Computed values

r²SCAN run on disilicon dinitride oxide [Cmc21], boron replacing silicon, charge -1, atom: N with 1 B at 1.61 Å and 2 Si at 1.71 Å, 1.6 Å from the defect finished: Bader charge of N (ground state) = -2.25 e, change in the Bader charge of N (from the perfect crystal) = 0.06 e
r2SCAN on r2SCAN+rVV10 geometries run on TiN(111), with a full layer of O in the places of the next N, and H on one O in three, N atom (in H5N2, which has no bond to the surface; bonded to 2 H and N; donating an H bond to O) of reacted N2H4 (turned into H5N2 (with H from the slab, with no bond to the surface)), coverage 1.08 per nm² (remark: an idealized termination; other products may be lower; the hole is probably overscreened in this small cell; a charge-transfer final state, so the main line may lie higher) finished: Bader charge of N (with the core hole, counting its charge) = -0.96 e, adsorbate's gain of Bader electrons with the core hole (which overstates the charge transfer) = 0.68
r²SCAN run on β-trisilicon tetranitride [P63/m], lead replacing silicon, in the q = -2 charge state finished: Bader charge of N (mean over 3 atoms 1.9 Å from the defect's centre) = -2.13 e, Bader charge of N (one atom 2.8 Å from the defect's centre) = -2.20 e, Bader charge of Si (mean over 4 atoms 2.9 Å from the defect's centre) = 3.08 e, Bader charge of N (one atom 2.9 Å from the defect's centre) = -2.30 e, Bader charge of Si (mean over 2 atoms 3.0 Å from the defect's centre) = 3.08 e, Bader charge of N (mean over 2 atoms 3.5 Å from the defect's centre) = -2.31 e
r²SCAN run on quartz (silicon(IV) oxide) [P3221], nitrogen–carbon complex (N_O–C_Si), charge -1, atom: N with 1 C at 1.32 Å and 1 Si at 1.63 Å, part of the defect finished: Bader charge of N (ground state) = -1.82 e
r2SCAN on r2SCAN+rVV10 geometries run on (0001) surface of ruthenium with every fcc hollow occupied by one hydrogen atom, N atom (in C6H18N3Sn; bonded to 2 C and Sn, and to Ru of the surface) of reacted Sn(NMe2)4 (split into C6H18N3Sn (on Ru) and C2H7N (with H from the slab, with no bond to the surface)), adsorbate coverage of 0.99 per nm² (remark: other products may be lower) finished: Bader charge of N (ground state) = -1.14 e, Bader charge of N (with the core hole, counting its charge) = -1.16 e, adsorbate's gain of Bader electrons with the core hole (which overstates the charge transfer) = 0.70
r2SCAN on r2SCAN+rVV10 geometries run on hydroxylated monoclinic HfO2(001), with 7.6 bridging OH per nm², N atom (in C6H18N3Sn; bonded to 2 C and Sn, and to Hf of the surface) of the adsorbed product of the step O-H* + Sn(NMe2)4 → O-Sn(NMe2)3* + HNMe2, coverage 0.95 per nm² (remark: the product may have lower forms) finished: Bader charge of N (ground state) = -1.25 e, Bader charge of N (with the core hole, counting its charge) = -1.19 e, adsorbate's gain of Bader electrons with the core hole (which overstates the charge transfer) = 0.21
r2SCAN on r2SCAN+rVV10 geometries run on gaseous nitric acid (HNO3), N atom (bonded to 3 O), isolated molecular species finished: Bader charge of N (ground state) = 0.89 e, Bader charge of N (with the core hole, counting its charge) = 0.31 e
r2SCAN on r2SCAN+rVV10 geometries run on clean GaAs(110) surface, N atom (in C6H18HfN3; bonded to 2 C and Hf, and to Ga of the surface) of the adsorbed product of the step Hf(NMe2)4 → Hf(NMe2)3* + NMe2*, adsorbate coverage of 0.74 per nm² (remark: the product may have lower forms) finished: Bader charge of N (ground state) = -1.26 e, Bader charge of N (with the core hole, counting its charge) = -1.21 e, adsorbate's gain of Bader electrons with the core hole (which overstates the charge transfer) = 0.30
r²SCAN run on excess nitrogen atom in a-Ru50Ta50, in one cell, at the highest saddle of the easiest endless path, with nearby atoms Ru 2.02, Ta 2.03, Ru 2.06, Ta 2.12, Ta 2.21, Ta 2.57 Å away (remark: a learned potential made the glass) finished: Bader charge of N = -1.48 e, rough partial volume of N = 6.6 Å³, largest displacement of a host atom (one of Ru) = 0.54 Å
r²SCAN run on wurtzite AlN [P63mc], Sn on Al's site, charge +1, atom: N with 3 Al at 1.90 to 1.91 Å and 1 Sn at 2.03 Å, 2.0 Å from the defect finished: Bader charge of N (ground state) = -2.12 e, change in the Bader charge of N (from the perfect crystal) = 0.28 e
r²SCAN run on amorphous HfO2 between TaN(001) electrodes with 4.8 more O per nm², N atom (bonded to 5 Ta at 2.11 to 2.33 Å; in the electrode's outer plane) in a stack (remark: one small model of the interface; the stack has a lower, rebuilt form) finished: Bader charge of N (ground state) = -1.79 e
r2SCAN on r2SCAN+rVV10 geometries run on Mo(110)-(2×1) with 0.5 ML of O in threefold hollow sites, N atom (in C2H6N; bonded to 2 C, and to 2 Mo of the surface) of the adsorbed product of the step SiMe3(NMe2) → SiMe3* + NMe2*, adsorbate coverage of 0.89 per nm² (remark: the product may have lower forms) finished: Bader charge of N (ground state) = -1.19 e, Bader charge of N (with the core hole, counting its charge) = -1.18 e, adsorbate's gain of Bader electrons with the core hole (which overstates the charge transfer) = 0.58